crystal	system	theory	remark	tilt of the tails from the surface normal [degrees]
bare α-Al2O3(0001)	ordered monolayer of the phosphonic acid C18H39O3P (R-PO(OH)2 → RPO3H* + H*, R = octadecyl, H* on a surface anion), 2.56 molecules per nm², 1 per cell	rev-vdW-DF2	this kind of calculation missed its lab check; such tilts were far too large; protons moved, so the layer isn't quite the equation's product; includes a rearrangement of the surface	63
α-cristobalite SiO2(101) with 4.9 Q³ silanols per nm²	ordered monolayer of the silanetriol C11H24O3Si (O-H* + R-Si(OH)3 → O-Si(OH)2R* + H2O, R = undec-10-enyl), 2.45 × 10¹⁴ molecules/cm², 1 per cell	rev-vdW-DF2	this kind of calculation missed its lab check; such tilts were far too large; the silanes aren't cross-linked	62
clean Mo(110)	ordered monolayer of the phosphonic acid C12H27O3P (R-PO(OH)2 → RPO3H* + ½ H2, R = dodecyl), 3.58 × 10¹⁴ molecules/cm², 1 per cell	rev-vdW-DF2	this kind of calculation missed its lab check; such tilts were far too large	53
clean W(110)	ordered monolayer of the phosphonic acid C12H24F3O3P (R-PO(OH)2 → RPO3H* + ½ H2, R = 12,12,12-trifluorododecyl), 3.54 × 10¹⁴ molecules/cm², 1 per cell	rev-vdW-DF2	this kind of calculation missed its lab check; such tilts were far too large	49
clean monoclinic HfO2(001)	ordered monolayer of the sulfonic acid C18H38O3S (R-SO3H → RSO3* + H*, R = octadecyl, H* on a surface anion), 3.79 × 10¹⁴ molecules/cm², 1 per cell	rev-vdW-DF2	this kind of calculation missed its lab check; such tilts were far too large	49
bare Cu(111)	ordered monolayer of the phosphonic acid C12H27O3P (R-PO(OH)2 → RPO3* + H2, R = dodecyl), 3.64 molecules per nm², 1 per cell	rev-vdW-DF2	this kind of calculation missed its lab check; such tilts were far too large	49
clean Ru(0001)	ordered monolayer of the carboxylic acid C13H26O2 (R-COOH → RCOO* + ½ H2, R = dodecyl), 5.29 × 10¹⁴ molecules/cm², 1 per cell	rev-vdW-DF2	this kind of calculation missed its lab check; such tilts were far too large	4
Ge(100)-(2×1), with one H on each dimer atom	ordered monolayer of the alkene C14H28 (Ge-H* + R-CH=CH2 → Ge-CH2CH2R*, R = dodecyl), 3.13 molecules per nm², 1 per cell	rev-vdW-DF2	this kind of calculation missed its lab check; such tilts were far too large	58
H–Si(111) (one H on each surface Si)	ordered monolayer of the alkyne C12H5F17 (Si-H* + R-C≡CH → Si-CH=CHR*, R = 1H,1H,2H,2H-perfluorodecyl), 2.61 × 10¹⁴ molecules/cm², 1 per cell	rev-vdW-DF2	this kind of calculation missed its lab check; such tilts were far too large	48
4H-SiC(0001), with one OH on each top Si atom	ordered monolayer of the silanetriol C8H20O3Si (O-H* + R-Si(OH)3 → O-Si(OH)2R* + H2O, R = octyl), 4.07 × 10¹⁴ molecules/cm², 1 per cell	rev-vdW-DF2	this kind of calculation missed its lab check; on the hexagonally stacked one of this polytype's two terraces; such tilts were far too large; the silanes aren't cross-linked	40
bare monoclinic WO3(001)	ordered monolayer of the alcohol C4H10O (R-OH → RO* + H*, R = butyl, H* on a surface anion), 1.84 molecules per nm², 1 per cell	rev-vdW-DF2	this kind of calculation missed its lab check; such tilts were far too large; protons moved, so the layer isn't quite the equation's product	61
bare Co(0001)	ordered monolayer of the phosphonic acid C8H19O3P (R-PO(OH)2 → RPO3* + H2, R = octyl), 3.17 molecules per nm², 1 per cell	rev-vdW-DF2	this kind of calculation missed its lab check; such tilts were far too large	52